{"compound": "Mn2TiSe4", "space_group": "Cm", "system": "(010) surface, 3.5 Å film", "method": "DFT-r2SCAN", "electron affinity (EA) [eV]": 4.60}
{"compound": "ScAuSnS2Se(010)", "space_group": "Cmcm", "system": "7.0 Å film", "method": "DFT-HSE06", "electron affinity (EA) [eV]": 3.37}